Crystal & Space group & System & Method & Remark & Result \\
\hline
SnPb5S4Se2 & P-3m1 & (11-20) in-plane biaxial strain of +2.4% & LC-ωPBE & - & theoretical lowest direct bandgap 4.439 eV; total energy per atom referenced to zero strain 9.933 meV/atom; average in-plane stress (tensile positive) 2.295 GPa \\
CuYGe & P63mc & - & DFT-HSE06 & without LO-TO splitting & ω_max(Γ) 225 1/cm \\